Al5GaV2 [P4/mmm] by r2SCAN → spin polarisation of the current, negative for the minority spin 0.0 %, lowest plasma frequency of any direction 1.25 eV, highest plasma frequency of any direction 1.33 eV, resistivity times mean free path 88.2 10⁻¹⁶ Ω m², resistivity times mean free path, along the best axis 84.5 10⁻¹⁶ Ω m², resistivity times mean free path, along the worst axis 90.2 10⁻¹⁶ Ω m²
beryllium (Be) [P-3m1] by anisotropic Eliashberg theory in r²SCAN → superconducting temperature by anisotropic Eliashberg theory in r2SCAN 0.0 K; vs experiment: Be (P63/mmc): superconducting temperature = 0.026 K (bulk)